Calculated properties

r²SCAN gives YZr4O9 [P1] (at 10 GPa) a largest O–ligand distance in the first coordination shell of 2.696 Å and a relative volume change of -4.463 %.